KTl2MoF6 [Fm-3m]; r2SCAN+U; E_form -2.52 eV/atom
CuZn2BS4 [I-42m, #121]; r2SCAN; E_form -0.69 eV/atom
lithium aluminum disulfide [I-42d, #122]; r2SCAN; E_form -1.47 eV/atom
ordered Cs0.6Na0.4Br [Cmmm, #65]; r2SCAN; E_form -1.88 eV/atom
lead tetrafluorostannate [P3_121, #152]; PBE; E_form -2.28 eV/atom
Li4Cu7S7 [P3m1, #156]; r2SCAN; E_form -0.65 eV/atom
W2IrB6 [R-3m, #166]; r2SCAN; E_form -0.28 eV/atom
MoCrReB6 [P3m1, #156]; r2SCAN; E_form -0.40 eV/atom